Simulation summary

* ordered InP0.875Sb0.125 (R3m), V_In⁰ (site 7 of 8), 48-atom host supercell, chemical potentials taken from the elemental phases: MACE-MPA-0+D3(BJ) (machine-learned potential) formation energy 0.47 eV
* Nb2Ti3C5 (R-3m), V_Ti⁰ (site 1 of 2), 40-atom host supercell, chemical potentials taken from the elemental phases: PBEsol (remark: doubtful: the cell's symmetry or starting geometry may have kept it from a lower structure) formation energy 8.04 eV
* Mg2Ni3Si (R-3m), Mg_Ni⁰, 24-atom host supercell, chemical potentials taken from the elemental phases: HSE06 (remark: doubtful: it includes the strain energy of another functional's geometry) formation energy 1.64 eV
* RuAl12 (Im-3), neutral Al vacancy, 26-atom cell, Al-rich: PET-OMAD-S (machine-learned potential) formation energy 0.74 eV
* Sr3NiPtO6 (R-3c), neutral F interstitial, 44-atom cell, from the pure elements: r2SCAN+rVV10 (remark: doubtful: it includes the strain energy of another functional's geometry) formation energy -1.64 eV
* Ca3Pd2As4 (C2/m), V_As⁰ (next to 2 As and 1 Pd), 36-atom host supercell, chemical potentials taken from the elemental phases: PBEsol formation energy 1.11 eV
* NbWSi3C5 (P3m1), Cu_i⁰, 40-atom host supercell, chemical potentials taken from the elemental phases: r2SCAN+SOC (remark: doubtful: it includes the strain energy of another functional's geometry) formation energy 1.11 eV
* europous chloride (Pnma), Cl_i⁰, supercell size: 24 atoms, chemical potential limit: Eu-rich: PBEsol (remark: doubtful: the cells may differ in a second way, such as a distortion that only some of them made, so their differences needn't come from the stated change) formation energy 2.64 eV
* ZnTa2N4 (Fd-3m), V_N⁰, 28-atom host supercell, chemical potentials taken from the elemental phases: vdW-DF-cx (remark: doubtful: it includes the strain energy of another functional's geometry) formation energy 2.89 eV
* Zr3InB (Pm-3m), V_Zr⁰, 35-atom host supercell, chemical potentials taken from the elemental phases: r2SCAN+SOC (remark: doubtful: it includes the strain energy of another functional's geometry) formation energy 3.37 eV
* Ti6PdIn (Pm-3), V_In⁰, 32-atom host supercell, chemical potentials taken from the elemental phases: BLYP (remark: doubtful: it includes the strain energy of another functional's geometry) formation energy 2.16 eV
* Zr3Au2In (P4/mmm), V_In⁰, 24-atom host supercell, chemical potentials taken from the elemental phases: PET-OMat-S (machine-learned potential) formation energy 2.41 eV
* Pb4AsI5 (P-1), Pb_I⁰ (site 1 of 3), 30-atom host supercell, chemical potentials taken from the elemental phases: MS-PBEl (remark: doubtful: it includes the strain energy of another functional's geometry) formation energy 2.46 eV
* CsLiMgS2 (C2/m), neutral Cs vacancy, 30-atom cell, from the pure elements: LDA (remark: doubtful: it includes the strain energy of another functional's geometry) formation energy 3.87 eV
* MgZrNb2O8 (C2), V_O⁰ (site 2 of 4), 24-atom host supercell, chemical potentials taken from the elemental phases: r2SCAN formation energy 5.58 eV
* Ti8C4N3O (R-3m), neutral O interstitial, 32-atom cell, from the pure elements: HSE06 (remark: doubtful: it includes the strain energy of another functional's geometry) formation energy 2.08 eV
* FeIr4ZnGa2 (P4/mmm), Ir_Ga⁰ (site 1 of 2), 32-atom host supercell, chemical potentials taken from the elemental phases: r2SCAN formation energy 2.44 eV
* Mn5FeNi4 (P4/m), Fe_Mn⁰ (8-fold site), 30-atom host supercell, chemical potentials taken from the elemental phases: MACE-MPA-0 (machine-learned potential) formation energy 0.39 eV
* ordered Hf0.5Zr1.5AlC (P3m1), V_Al⁰ (next to 6 Al and 6 Zr), 32-atom host supercell, chemical potentials taken from the elemental phases: PBEsol formation energy 2.68 eV
* CaZn2P2 (P-3m1), neutral Ca-on-Zn antisite, 30-atom cell, from the pure elements: SevenNet-l3i5 (machine-learned potential) formation energy -0.49 eV
* Pb4Cd3S5Te2 (P1), neutral Pb vacancy (site 2 of 4), 28-atom cell, from the pure elements: PET-OMat-S (machine-learned potential) formation energy 1.55 eV
* TiVSi4 (C2/m), Vac_Si⁰ (next to 4 Si, 1 Ti and 3 V), 36-atom host supercell, chemical potentials taken from the elemental phases: r2SCAN+D3(BJ) formation energy 0.23 eV
* ordered K1.5Na0.5ZnSn (Pm), Zn_Na⁰, 32-atom host supercell, chemical potentials taken from the elemental phases: r2SCAN+D3(BJ)-ATM (remark: doubtful) formation energy 1.22 eV
* Mg3Pt3In2 (P63/mcm), Ne_i⁰, 32-atom host supercell, chemical potentials taken from the elemental phases: r2SCAN formation energy 1.49 eV